Calculated properties

crystal	symmetry	theory	reflectivity at 450 nm [%]	reflectivity at 550 nm [%]	reflectivity at 633 nm [%]	reflectivity at 650 nm [%]
Co2TiSn	P63/mmc	r2SCAN	57	51	55	55